Calculated properties

Formula, Symmetry, Case, Theory, Remark, Superconducting temperature with 0.1 electrons per atom in r2SCAN [K], Superconducting temperature by anisotropic theory with 0.1 electrons per atom in r2SCAN [K], Electron-phonon coupling λ with 0.1 electrons per atom in r2SCAN, Logarithmic mean energy of the phonons that couple with 0.1 electrons per atom in r2SCAN [meV]
BaSr2O3, Immm, "carriers: electrons, per-atom: 0.1", DFT (r2SCAN), -, 0.0, 0.0, 0.28, 23.2
YSbTe, No. 62, "carriers: electrons, per-atom: 0.1", DFT (r2SCAN), the doped crystal may be unstable, 9.4, 9.8, 1.16, 8.8
ZnSiAsP, No. 9, "carriers: electrons, per-atom: 0.1", DFT (r2SCAN), -, 4.6, 4.7, 0.66, 15.4
barium phosphide BaP3, No. 12, "carriers: electrons, per-atom: 0.1", DFT (r2SCAN), -, 20.8, 21.4, 1.38, 15.5